DFT results

We ran DFT-LDA on Heusler YAu2In (Fm-3m) and found that its density of electronic states g(E) within roughly 0.2 eV on either side of the Fermi level is 0.422 states/eV per atom and its average Fermi velocity is 8.527 10⁵ m/s.
When the (10-10) surface of Ca3IrIn3Ge2 (P-62m) (12.6 Å film) is calculated with optB88-vdW, the density of electronic states g(E) within roughly 0.2 eV on either side of the Fermi level is 0.613 states/eV per atom.
We ran r²SCAN on the (11-20) surface plane of intermetallic Ni3Cu2Ga (P-3m1) (d_slab = 7.9 Å) and found that its density of electronic states g(E) within roughly 0.2 eV on either side of the Fermi level is 0.484 states/eV per atom.
When the (110) surface plane of intermetallic ScVFe2 (P4/mmm) (d_slab = 10.3 Å) is calculated with GGA-PBEsol, the density of electronic states g(E) within roughly 0.2 eV on either side of the Fermi level is 0.953 states/eV per atom.
When the (001) surface of CoGa2Al6 (Immm) (18.7 Å film) is calculated with DFT-LDA, the density of electronic states g(E) within roughly 0.2 eV on either side of the Fermi level is 0.366 states/eV per atom.
We ran r²SCAN+D3(BJ) on a 2D form of ruthenium iodide (RuI3) (P-31m) (1-layer-thick film) and found that its density of electronic states g(E) within roughly 0.2 eV on either side of the Fermi level is 0.547 states/eV per atom, its spin polarization P close to the Fermi level is -98.56 % and its maximum atom-resolved spin moment is 0.684 Bohr magnetons.
We ran HSE on the (001) surface of CaGa2Al (Pnma) (16.7 Å film) and found that its density of electronic states g(E) within roughly 0.2 eV on either side of the Fermi level is 0.217 states/eV per atom.
When intermetallic Fe3Co2Pd (P4/mmm) is calculated with r²SCAN, the density of electronic states g(E) within roughly 0.2 eV on either side of the Fermi level is 0.424 states/eV per atom, the spin polarization P close to the Fermi level is -42.31 % and the maximum atom-resolved spin moment is 3.209 Bohr magnetons.
We ran HSE on the (0001) surface plane of intermetallic Ag2Cu3 (R-3m) (d_slab = 10.7 Å) and found that its density of electronic states g(E) within roughly 0.2 eV on either side of the Fermi level is 0.223 states/eV per atom.
We ran LDA (VWN) on the (110) surface plane of intermetallic ScNi5Al4 (P4/mmm) (d_slab = 8.2 Å) and found that its density of electronic states g(E) within roughly 0.2 eV on either side of the Fermi level is 0.561 states/eV per atom.
We ran r²SCAN-L on the (100) surface plane of nickel hafnium germanide (Ni2HfGe2) (P4/nmm) (d_slab = 7.5 Å) and found that its density of electronic states g(E) within roughly 0.2 eV on either side of the Fermi level is 0.613 states/eV per atom.
When La5PSb4 (I4/mmm) is calculated with HSE, the density of electronic states g(E) within roughly 0.2 eV on either side of the Fermi level is 0.058 states/eV per atom.
We ran HSE on a (001) film of VMo11 (about 13 Å thick ({110} on the underlying cubic axes), with W for the outermost Mo) (remark: doubtful) and found that its density of electronic states g(E) within roughly 0.2 eV on either side of the Fermi level is 0.563 states/eV per atom.
We ran GGA-PBEsol on the (101) surface of AgCu3 (P4/nmm) (8.0 Å film) and found that its density of electronic states g(E) within roughly 0.2 eV on either side of the Fermi level is 0.333 states/eV per atom.
When the (001) surface plane of intermetallic MoPd12 (Im-3) (d_slab = 7.3 Å) is calculated with GGA-PBEsol, the density of electronic states g(E) within roughly 0.2 eV on either side of the Fermi level is 1.156 states/eV per atom.
When palladium telluride (Pd2Te3) (R-3m) is calculated with r²SCAN+rVV10, the density of electronic states g(E) within roughly 0.2 eV on either side of the Fermi level is 0.364 states/eV per atom.